MgAgCu₂ (P4/mmm, #123) (cell parameters taken from MgRhCu₂) was studied in DFT-PBEsol, where its resistivity ρ at 300 K equals 3.1 μΩ cm.
LaRhGa₆ (P4/mmm, #123) was studied in DFT-PBEsol, where its resistivity ρ at 300 K equals 20.3 μΩ cm.
Pd₅In (P6̄2m, #189) (cell parameters taken from Ag₅In) was studied in DFT-PBEsol, where its resistivity ρ at 300 K equals 18.9 μΩ cm.
Zr₅TiN₆ (P6̄m2, #187) was studied in DFT-PBEsol, where its resistivity ρ at 300 K equals 16.0 μΩ cm.
Within DFT-PBEsol, Hf₂TaC₃ (I4/mmm, #139) is found to have a resistivity ρ at 300 K of 14.7 μΩ cm.
Within DFT-PBEsol, ScIrCoGa (F4̄3m, #216) is found to have a resistivity ρ at 300 K of 9.2 μΩ cm.
Within DFT-PBEsol, PdAs2 (Pnnm) is found to have a resistivity ρ at 300 K of 19.3 μΩ cm.
RuIrNi₂Si₈ (P4/mmm, #123) was studied in DFT-PBEsol, where its resistivity ρ at 300 K equals 24.4 μΩ cm.
Ag₂In (C2/c, #15) was studied in DFT-PBEsol, where its resistivity ρ at 300 K equals 6.4 μΩ cm.
Within DFT-r2SCAN, MgYGaGe₂ (P3m1, #156) (remark: doubtful) is found to have a resistivity ρ at 300 K of 64.3 μΩ cm.
Ca₂SiAl (Cmcm, #63) was studied in DFT-PBEsol, where its resistivity ρ at 300 K equals 32.5 μΩ cm.
Within DFT-PBEsol, TiTaAu (P4/nmm, #129) is found to have a resistivity ρ at 300 K of 26.5 μΩ cm.
HfZrCN (I41md) was studied in DFT-PBEsol, where its resistivity ρ at 300 K equals 11.9 μΩ cm.
LaScPtSi₂ (I4̄m2, #119) was studied in DFT-r2SCAN, where its resistivity ρ at 300 K equals 33.0 μΩ cm.
LaMg₂Ag₄ (I4/mmm, #139) was studied in DFT-r2SCAN, where its resistivity ρ at 300 K equals 19.6 μΩ cm.
Within DFT-PBEsol, Ni2CuTi (I4/mmm) is found to have a resistivity ρ at 300 K of 10.6 μΩ cm.
Within DFT-PBEsol, AgTi (Cmme, #67) (cell parameters taken from MgTi) is found to have a resistivity ρ at 300 K of 53.6 μΩ cm.
ZrNiGe (P6₃mc, #186) was studied in DFT-r2SCAN (remark: doubtful), where its resistivity ρ at 300 K equals 39.6 μΩ cm.
V₆SiAs (Pm3̄, #200) was studied in DFT-r2SCAN, where its resistivity ρ at 300 K equals 102.1 μΩ cm.
MgScPtRh (F4̄3m, #216) was studied in DFT-PBEsol, where its resistivity ρ at 300 K equals 8.2 μΩ cm.
V₂NbMoC₃ (R3m, #160) was studied in DFT-PBEsol, where its resistivity ρ at 300 K equals 52.2 μΩ cm.
Ru3RhAl4 (Pmmm) was studied in DFT-r2SCAN, where its resistivity ρ at 300 K equals 9.7 μΩ cm.
Within DFT-r2SCAN, Au₄PdIn (C2/m, #12) is found to have a resistivity ρ at 300 K of 8.0 μΩ cm.
Within DFT-PBEsol, Ba₂Au₂Zn (Immm, #71) (cell parameters taken from Ba₂Rh₂Zn) is found to have a resistivity ρ at 300 K of 39.6 μΩ cm.
Within DFT-r2SCAN, TaTi3C2N2 (I4/mmm) is found to have a resistivity ρ at 300 K of 20.7 μΩ cm.
IrO2 (P42/mnm) was studied in DFT-r2SCAN, where its resistivity ρ at 300 K equals 8.5 μΩ cm. Experimentally, it has a resistivity of 49 μΩ cm (rutile, 300 K).
Sc2ZnPd (Fm-3m) was studied in DFT-r2SCAN, where its resistivity ρ at 300 K equals 23.1 μΩ cm.
Within DFT-PBEsol, Sr2CaAu (P4mm) is found to have a resistivity ρ at 300 K of 19.8 μΩ cm.
Within DFT-PBEsol, Pt₅AgP (P4/mmm, #123) is found to have a resistivity ρ at 300 K of 17.0 μΩ cm.
ordered Zr₀.₅Ti₀.₅TaSi (Cm, #8) was studied in DFT-r2SCAN, where its resistivity ρ at 300 K equals 29.6 μΩ cm.
ScNiSi (P6̄2m, #189) (cell parameters taken from ScNiAl) was studied in DFT-r2SCAN, where its resistivity ρ at 300 K equals 31.4 μΩ cm.
Within DFT-r2SCAN, LaCuGa2Al (Imm2) (on the lattice of LaPtGa2Al) is found to have a resistivity ρ at 300 K of 19.9 μΩ cm.